Calculated properties

GaCuRb2P2 (#59) / r2SCAN+rVV10 / density: 4.05 g/cm³ / energy above competing phases: 15 meV/atom / cohesive energy: 3.12 eV/atom
Na2KPO4 (#31) / r2SCAN+rVV10 / density: 2.67 g/cm³ / energy above competing phases: 11 meV/atom / cohesive energy: 4.67 eV/atom
1T-TiLiS2 (#164) / r2SCAN+rVV10 / density: 3.11 g/cm³ / energy above competing phases: -37 meV/atom / cohesive energy: 4.82 eV/atom / states at Fermi level: 0.33 per eV per atom
Pt3Ca2 (#71) / r2SCAN / density: 10.61 g/cm³ / cohesive energy: 5.25 eV/atom / states at Fermi level: 0.278 per eV per atom
NaSCN (#62) / r2SCAN / density: 1.79 g/cm³ / energy above competing phases: 60 meV/atom / cohesive energy: 4.56 eV/atom; vs experiment: density = 1.73 g/cm³
IrReAs2Te2 (P-1) / r2SCAN+rVV10 / density: 10.73 g/cm³ / cohesive energy: 4.76 eV/atom
TbBa2SbO6 (#225) / r2SCAN / density: 7.15 g/cm³ / energy above competing phases: -106 meV/atom
Sr3Li4Ge2As2 (#71) / r2SCAN+rVV10 / density: 3.99 g/cm³ / energy above competing phases: 42 meV/atom / cohesive energy: 3.28 eV/atom
NbSCl (#59) / vdW-DF3-opt2 / density: 4.61 g/cm³ / energy above competing phases: 70 meV/atom / states at Fermi level: 0.39 per eV per atom
BiPbPd2Rb (#63), spin-restricted / r2SCAN / density: 8.32 g/cm³ / cohesive energy: 3.12 eV/atom / states at Fermi level: 0.438 per eV per atom
ThPd5 (P-62m) / r2SCAN / density: 12.14 g/cm³ / energy above competing phases: 10 meV/atom / cohesive energy: 5.10 eV/atom / states at Fermi level: 0.27 per eV per atom
Sr2ZnSb2 (P-6m2) / r2SCAN+rVV10 / density: 5.02 g/cm³ / energy above competing phases: 156 meV/atom / cohesive energy: 3.09 eV/atom / states at Fermi level: 0.27 per eV per atom
BaPt2Al2 (P4/nmm) / r2SCAN / density: 9.18 g/cm³ / energy above competing phases: 63 meV/atom / cohesive energy: 5.08 eV/atom / states at Fermi level: 0.51 per eV per atom
nitratine (NaNO3) (#167) / r2SCAN / density: 2.32 g/cm³ / energy above competing phases: -249 meV/atom / cohesive energy: 3.88 eV/atom; vs experiment: density = 2.3 g/cm³ (particle specific gravity), cohesive energy = 1795.4 kJ/mol (enthalpy of atomisation at 298.15 K)
RhCaGeH (#129) / r2SCAN / density: 5.40 g/cm³ / cohesive energy: 3.92 eV/atom / states at Fermi level: 0.275 per eV per atom
AuRbC4 (#51) / r2SCAN+rVV10 / density: 5.18 g/cm³ / energy above competing phases: 31 meV/atom / cohesive energy: 5.99 eV/atom / states at Fermi level: 0.12 per eV per atom